Computed values

Si: the Si(001) surface with 1 Cl, 1 P, 1 Si and 2 H added, structure 012ee7 by PBEsol → energy from the start -0.35 eV